Computed values

According to rSCAN, Rb₂CuAgZn₂Se₄ [C2/m, monoclinic] (remark: doubtful: it includes the strain energy of another functional's geometry) has an excess enthalpy over a mechanical mixture of Cmme RbAgZnSe₂ and Cmme RbCuZnSe₂ of -0.805 meV per atom.